Calculated properties

Na2KAsO4 (I-42m)
functional: r2SCAN
atomic volume: 14.8 Å^3/atom

Mo2Sc5 (C2/m)
functional: r2SCAN
magnetic moment: 0.00 μ_B/atom

PbBa3O4 (Pmn21)
functional: r2SCAN
magnetic moment: 0.00 μ_B/atom

W4Nb (R-3m)
functional: r2SCAN
modulus of rigidity (G): 132 GPa
E-modulus: 344 GPa

SnPbO2 (Pmmn), (102) slab
functional: r²SCAN+rVV10
E_surf: 0.18 J/m^2

CoW2B2 (Immm), (112) slab
functional: r2SCAN
remark: on (112), next to W
r2SCAN H2* dissociation barrier: 0.07 eV
dissociative chemisorption energy of H2 with fragments on neighbouring sites at the r²SCAN level: -0.84 eV
transition-state energy E_TS for dissociative adsorption of H2 (r²SCAN): -0.53 eV

Y2NiGaSi5 (Amm2), (110) surface, no spin
functional: r2SCAN
E_vac − E_F: 3.90 eV

Ag3AsSe4 (Pmn21)
functional: r2SCAN
atomic volume: 25.3 Å^3/atom

K4Zr5O12 (P-3m1), (10-11) surface
functional: r2SCAN
E_surf: 0.96 J/m^2

RhRe2 (Cmcm)
functional: r²SCAN+rVV10
formation energy from the elements: -0.16 eV per atom

ReIr6Sc17O36 (P1)
functional: HSE06
calculated band gap: 1.82 eV

Cu6HfSi2 (P4/mmm)
functional: r2SCAN
calculated density: 8.80 g/cm^3
decomposition energy ΔE_d (compound minus competing phases): 48 meV/atom
E_coh: 4.55 eV per atom
DOS at E_F: 0.33 per eV per atom